Calculated properties

Formula; System; Functional; Zero-point vibrational energy (ZPVE) [eV]
gaseous FCN; name: cyanogen fluoride; ωB97X-D3(BJ); 0.283